When VZrC2 in P-6m2 is calculated with PBEsol, the lowest Γ-point phonon frequency excluding acoustic modes (imaginary reported as negative) is 271.7 cm⁻¹, the phonon-limited in-plane resistivity ρab at room temperature is 46.58 uOhm cm, the phonon resistivity ρph parallel to c at room temperature is 11.03 uOhm cm, the electron-phonon mass enhancement parameter λ is 0.301 and the electronic mean free path ℓ at room temperature is 7.786 nm. When hcp Cd (at 3 GPa) is calculated with PET-OMat-S (machine-learned potential), the lowest Γ-point phonon frequency excluding acoustic modes (imaginary reported as negative) is 68.90 cm⁻¹.